Computed values

Task: estimate the HSE06 result for CsNF6 [R-3m].
Answer: calculated band gap 4.5 eV

Task: estimate the r²SCAN result for Y$_5$Ru$_4$Rh [P4/mmm, no. 123].
Answer: bulk modulus 119 GPa

Task: estimate the r²SCAN result for Nb5VMn4 [P4/mmm].
Answer: elastic constant (C11) 404 GPa, elastic constant (C12) 127 GPa, elastic constant (C13) 118 GPa, elastic constant (C33) 375 GPa, elastic constant (C44) 71.5 GPa and elastic constant (C66) 70.9 GPa

Task: estimate the r²SCAN result for Pd$_2$Cu [I4/mmm, no. 139].
Answer: interband ε2 (0.5 eV) 54, interband ε2 (0.75 eV) 50, interband ε2 (1 eV) 40, interband ε2 (1.25 eV) 28, interband ε2 (1.5 eV) 24 and interband ε2 (2 eV) 16

Task: estimate the r²SCAN result for CrMn$_3$ [P-4m2, no. 115].
Answer: nearest neighbours (Mn–Mn) 2.39 Å and nearest neighbours (Cr–Mn) 2.63 Å

Q: What does r²SCAN shifted to the HSE06 gap give for cobalt thiogallate [I-42m, no. 121]?
A: The refractive index at long wavelengths is 2.32, the electronic permittivity is 5.39, the refractive index at 589 nm is 2.43, the birefringence at long wavelengths is 0.079, the birefringence at 589 nm is 0.105 and the Abbe number is 16.

Task: estimate the r²SCAN result for Ga$_5$Al [P2$_1$/m, no. 11].
Answer: electrons per atom (filled shells, Ga 4s) 1.1, band centre from the Fermi level (filled shells, Ga 4s) -5.79 eV, electrons per atom (filled shells, Ga 4p) 1.9, band centre from the Fermi level (filled shells, Ga 4p) -4.20 eV, electrons per atom (filled shells, Al 3p) 1.8 and band centre from the Fermi level (filled shells, Al 3p) -4.44 eV

Q: What does r²SCAN give for BaCo$_6$As$_4$ [I4/mmm, no. 139]?
A: The width of hyperbolic range is 0.00 eV and the mean interband ε2 from 800 to 2500 nm is 34.